Calculated properties

Compound  Symmetry  Theory  Remark  net magnetization [μB per atom]
Zn2VN3  Cmc21  r2SCAN+rVV10  -  0.00
VTiO4  C2/m  DFT (r2SCAN)  the magnetic order is undecided  0.17
Tm2Te5  Cmcm  r2SCAN+rVV10  4f moments left out  0.00
pseudobrookite-type Ti3O5  -  r2SCAN+U  -  0.00
Tb5Se6  C2/m  r2SCAN+rVV10  4f moments left out  0.00
HfO2  Pbcn  hybrid DFT (HSE06)  -  0.00
AlFe8Zr3  R3m  DFT (r2SCAN)  -  1.24
Cu3SiS4  I-42m  DFT (r2SCAN)  -  0.00
β-Sn  I41/amd  r2SCAN+rVV10  -  0.00
ScGa15Te8Se32  I-4  HSEsol  -  0.00
SnCd8Mg7Se8S8  Cm  HSEsol  -  0.00
Ti6Si2B  P-62m  DFT (r2SCAN)  -  0.00